the reaction IrCp(CO)2* → IrCp(CO)* + CO* on Ir(211)
functional: rev-vdW-DF2
remark: this method missed its lab check; a pose with a barely broken bond is lower; it probably has a faster way to split
activation barrier from the adsorbed reactant: 0.07 eV

reaction Ru(C2H5)Cp(CO)2* → Ru(C2H4)Cp(CO)2* + H* on Ru(0001) precovered with 1.3 (Cp) per nm², A = 1.59 nm²
functional: r2SCAN+rVV10//rev-vdW-DF2
remark: the same calculation in rev-vdW-DF2 missed its lab check on clean surfaces' barriers
activation barrier from the adsorbed reactant: 0.77 eV
energy of the transition state relative to the gas-phase reactant: -2.47 eV
energy of the transition state less that on the clean surface, both relative to the gas: 0.13 eV